Formula; System; Theory; Remark; Infrared band strength per cell for out-of-plane polarisation [km/mol]
Q³ α-cristobalite SiO2(101) surface (4.9 SiOH nm⁻²); band of the bend of OH bonded to Ga and Si (one mode per cell) at the reacting site before the step Ga-O-H* + HfCl4 → Ga-O-HfCl3* + HCl (earlier: GaMe3 binds at O-H and loses Me as CH4, then H2O replaces the grafted group's Me with OH, releasing CH4 (twice)), A_cell = 1.6 nm²; rev-vdW-DF2; not checked against measurements; 87